{"compound": "CuNiSbS3", "space_group": "P212121", "system": "+1% biaxial strain in the (001) plane", "method": "DFT (r2SCAN)", "volume [Å³ per atom]": 18.9}
{"compound": "K2TlPO4", "space_group": "Imm2", "method": "DFT-PBEsol", "remark": "doubtful", "hole mass (harmonic mean over directions) [m_e]": 1.300}
{"compound": "antiperovskite Ca3OSn", "space_group": "Pm-3m", "system": "uniaxial ε_[111] = +1.5%, ε⊥ = 0", "method": "DFT (LDA)", "energy relative to the unstrained cell [meV/atom]": 1.909, "uniaxial stress, positive in tension [GPa]": 2.094}
{"compound": "cubic Ca6FNSi2", "space_group": "Fm-3m", "method": "M05", "calculated band gap [eV]": 1.07}